1. hydroxylated monoclinic HfO2(001), with 7.6 bridging OH per nm², surface Hf atom (bonded to 6 O, and to Cl of the adsorbate; 1.1 Å below the adsorbate-free surface's top heavy atom; one of 2 alike) beside reacted AlCl3 (split into AlCl2 (on Hf and O) and Cl (on Hf)), coverage 0.95 per nm²: r2SCAN ΔSCF on r2SCAN+rVV10 geometries (remark: its lab check passed, but had no case like this; its calibration, in a metal, may not carry over; other products may be lower; less sure for a transition metal in a compound) Hf 4f7/2 BE (vs. E_vac of the adsorbate-free surface, one-point calibration to experiment) 21.35 eV